First-principles data

| compound | symmetry | system | functional | remark | substitution energy [eV] |
|---|---|---|---|---|---|
| Ti₂Pt₃Zn₂ | R3̄m | Ga_{Zn} center, 1 of 8 replaced | rev-vdW-DF2 | doubtful: it includes the strain energy of another functional's geometry | -0.01 |